DFT results

Task: estimate the HSE06 result for a nearest-neighbor Cl_O–Mg_Al pair in corundum (Al₂O₃) (charge +1, spin 1/2, about C1 symmetry, nucleus: Cl with 3 Al at 2.13 to 2.26 Å and 1 Mg at 2.32 Å, part of the defect, 2.75 Å from the atom with the most spin) (remark: this charge is never the stable one; the isotropic part lacks core polarization; in a test radical the isotropic part was over 25% off the all-electron value).
Answer: isotropic part of the ³⁵Cl hyperfine interaction -0.12 MHz and ³⁵Cl dipolar hyperfine constant T (A∥ = a_iso + 2T) 1.74 MHz

Q: What does PBEsol on HSE06 geometries give for Cl on O's site next to Ta on Zr's site in monoclinic ZrO2 (P21/c) (charge +1, spin 1/2, on the O site with 3 Zr at a mean 2.09 Å, about C1 symmetry, nucleus: Cl with 1 Ta at 2.37 Å, 2 Zr at 2.45 to 2.61 Å and 3 O at 2.63 to 2.71 Å, part of the defect, 2.37 Å from the atom with the most spin) (remark: the isotropic part lacks core polarization; in a test radical the isotropic part was over 25% off the all-electron value)?
A: The isotropic part of the ³⁵Cl hyperfine interaction is -4.13 MHz and the ³⁵Cl dipolar hyperfine constant T (A∥ = a_iso + 2T) is 1.23 MHz.